{"compound": "Nb2SiC", "space_group": "P4/mmm", "method": "PBE", "density of states N(E) averaged over approximately E_F ± 0.4 eV [states/eV per atom]": 0.522, "E_mix (ref. NbC and NbSi, both Fm-3m) [meV atom⁻¹]": 408.5}
{"compound": "cubic ordered Al₀.₂₅Ga₀.₇₅P", "space_group": "P-43m", "method": "GW (G0W0@PBE)", "calculated bandgap [eV]": 2.06}
{"compound": "orthorhombic Na₂MgSeS", "space_group": "I2₁2₁2₁", "method": "PBEsol", "remark": "doubtful", "harmonic mean of the directional hole effective masses [m_e]": 3.929}
{"compound": "HfZr3CN3", "space_group": "Pmmm", "system": "Mo substituting for Hf, 1 in 4", "method": "r2SCAN", "density of states N(E) averaged over approximately E_F ± 0.4 eV [states/eV per atom]": 0.258}
{"compound": "orthorhombic Ru₃Ni", "space_group": "Pmmm", "method": "PBEsol", "density of states N(E) averaged over approximately E_F ± 0.2 eV [states/eV per atom]": 1.208, "⟨v_F⟩ [10⁵ m/s]": 3.789}
{"compound": "trigonal Pb₂CdS₂Se", "space_group": "P3m1", "system": "neutral sulfur-on-selenium antisite, supercell size: 24 atoms", "method": "HSE06@PBE", "calculated largest gap near E_F [eV]": 1.113, "calculated energy gap between occupied and unoccupied states [eV]": 1.113}
{"compound": "phenacite-type Ge₃N₄", "system": "(0001) slab, d_slab = 7.7 Å", "method": "revPBE", "remark": "doubtful: it includes the strain energy of another functional's geometry", "surface formation energy [J/m^2]": 1.81}
{"compound": "GaAlO₃", "system": "(0001) thin film, thickness ~9 Å, Y replacing the outermost Ga atoms", "method": "BLYP", "ionization potential (IP) [eV]": 2.09}
{"compound": "trigonal FeAl₂F₉", "space_group": "P-3m1", "method": "PET-OMat-S (machine-learned potential)", "average volume per atom [Å³/atom]": 13.0}
{"compound": "α-MoTe₂", "system": "indium atom occupying a molybdenum lattice site, x_In = 25%", "method": "rev-vdW-DF2", "cell parameter a [Å]": 3.543, "cell length c [Å]": 14.61, "average distance from the impurity site to the 6 nearest atoms [Å]": 3.126, "relative change in mean atomic volume [%]": 4.464}
{"compound": "Mo2AsP", "space_group": "Pmn21", "system": "(100) surface, 9.9 Å film", "method": "r2SCAN", "remark": "doubtful: it includes the strain energy of another functional's geometry", "surface formation energy [J/m^2]": 1.80}
{"compound": "cubic ThPt₂", "space_group": "Fd-3m", "system": "lutetium atom occupying a thorium lattice site, sublattice concentration 1/8", "method": "r2SCAN", "density of states N(E) averaged over approximately E_F ± 0.4 eV [states/eV per atom]": 0.614}
{"compound": "orthorhombic Cd₃SSe₂", "space_group": "Imm2", "system": "(010) slab, d_slab = 12.7 Å", "method": "PBEsol", "average distance from each atom to its closest neighbor [Å]": 2.544, "geometric slab thickness excluding atomic radii [Å]": 11.02, "shortest interatomic distance [Å]": 2.483}
{"compound": "CoNiAl2", "space_group": "P4/mmm", "method": "PBE", "remark": "doubtful: it includes the strain energy of another functional's geometry", "enthalpy of formation [eV per atom]": -0.60}
{"compound": "hexagonal NbWC₂", "space_group": "P-6m2", "system": "neutral tungsten-on-niobium antisite, supercell size: 32 atoms", "method": "PBEsol", "density of states N(E) averaged over approximately E_F ± 0.4 eV [states/eV per atom]": 0.366}
{"compound": "monoclinic ordered TaAs₀.₇₅P₀.₂₅", "space_group": "C2", "system": "neutral vacancy on the tantalum sublattice (site 1 of 3), supercell size: 32 atoms", "method": "PBE", "remark": "doubtful", "calculated energy gap between occupied and unoccupied states [eV]": 0.000}
{"compound": "lonsdaleite (C)", "space_group": "P6₃/mmc", "system": "(0001) slab, hydrogen-terminated film, 6.2 Å thick", "method": "PBEsol", "ionization potential (IP) [eV]": 3.52}
{"compound": "trigonal HfZr₂S₆", "space_group": "P-3m1", "system": "(0001) slab, d_slab = 8.7 Å", "method": "PET-MAD-S 1.6 (machine-learned potential)", "surface formation energy [J/m^2]": 0.74}
{"compound": "TiGeSi", "space_group": "Fdd2", "method": "MS2", "density of states N(E) averaged over approximately E_F ± 0.2 eV [states/eV per atom]": 0.344}
{"compound": "trigonal GaAl₂", "space_group": "P-3m1", "system": "germanium atom occupying a gallium lattice site, sublattice concentration 1/9", "method": "PBEsol", "remark": "doubtful", "substitutional energy [eV]": 0.11}
{"compound": "Zr4CN3", "space_group": "Pmmm", "system": "neutral C vacancy, 32-atom cell", "method": "PBE", "density of states N(E) averaged over approximately E_F ± 0.4 eV [states/eV per atom]": 0.336}
{"compound": "cubic Al₃Ni", "space_group": "Pm-3m", "system": "(111) slab, d_slab = 6.7 Å", "method": "PBE", "average distance from each atom to its closest neighbor [Å]": 2.637, "geometric slab thickness excluding atomic radii [Å]": 4.594, "shortest interatomic distance [Å]": 2.563}
{"compound": "monoclinic GeHfSiO₆", "space_group": "P2", "method": "rSCAN", "remark": "doubtful: it includes the strain energy of another functional's geometry", "E_mix (ref. GeSi₂O₆ and GeHf₂O₆, both C222) [meV atom⁻¹]": -1.627}
{"compound": "monoclinic ZrTa₃C₄", "space_group": "P2₁/m", "system": "(010) slab, d_slab = 4.8 Å", "method": "r2SCAN", "electron work function [eV]": 3.92}